DFT results

Formula, Space group, Functional, Result, experiment
CsNa2YBi2, Pmc21, DFT-r2SCAN, calculated direct gap E_g^dir 1.22 eV, -
TeO3, R-3, r2SCAN+rVV10, calculated density 5.31 g/cm^3; cohesive energy per atom 3.70 eV per atom, TeO3 (R-3c): density = 5.1 g/cm³
BaSr7Ti4Tc4O24, P4/mmm, DFT-HSE06, calculated direct gap E_g^dir 2.69 eV, -
TaReB, Pmma, revTPSS, V/N 12 Å3/atom, -